When Mg3SiS4Br2 (P21, No. 4) is calculated with r2SCAN meta-GGA, the density is 2.97 g/cm³ and the cohesive energy is 3.85 eV/atom.

When BaSeO3 (P21/c) is calculated with DFT (PBE), the density is 4.55 g/cm³ and the cohesive energy is 4.65 eV/atom.

We ran r2SCAN meta-GGA on Ta3C2N (P3m1, No. 156) and found that its density is 14.64 g/cm³, its energy above competing phases is 48 meV/atom, its cohesive energy is 8.18 eV/atom and its states at Fermi level is 0.19 per eV per atom.

When Th6GaGe2 (I4/mcm, No. 140) is calculated with r2SCAN meta-GGA, the density is 10.59 g/cm³, the energy above competing phases is 0 meV/atom, the cohesive energy is 5.70 eV/atom and the states at Fermi level is 0.75 per eV per atom.

We ran DFT (PBE) on CsNaLa3F11 (P1, No. 1) and found that its density is 4.46 g/cm³ and its cohesive energy is 5.44 eV/atom.

We ran r2SCAN+U on KCoF4 (Cmcm, No. 63) and found that its density is 2.86 g/cm³ and its energy above competing phases is 44 meV/atom.

When KSrMo2O6 (I-4m2, No. 119) is calculated with r2SCAN+U, the density is 5.47 g/cm³.

When Li2PbI4 (P3m1, No. 156) is calculated with optB86b-vdW, the density is 4.71 g/cm³ and the energy above competing phases is 39 meV/atom.

When CsH (P63/mmc, No. 194) is calculated with r2SCAN meta-GGA, the density is 2.83 g/cm³, the energy above competing phases is 42 meV/atom and the cohesive energy is 1.73 eV/atom. In experiments on CsH (Fm-3m), the cohesive energy is 82.7 kcal/mol (298 K). In experiments on CsH (cubic, Fm-3m), the density is 3.42 g/cm³ (298 K).

When Bi2NiGaO6 (P4mm, No. 99) is calculated with r2SCAN+U, the density is 8.62 g/cm³ and the states at Fermi level is 0.161 per eV per atom.

We ran r2SCAN meta-GGA on SrHgAsF (P4/nmm, No. 129) and found that its density is 7.47 g/cm³, its energy above competing phases is 72 meV/atom and its cohesive energy is 3.37 eV/atom.

We ran DFT (PBE) on NbAl (Fd-3m, No. 227) and found that its density is 5.91 g/cm³, its cohesive energy is 5.28 eV/atom and its states at Fermi level is 0.71 per eV per atom.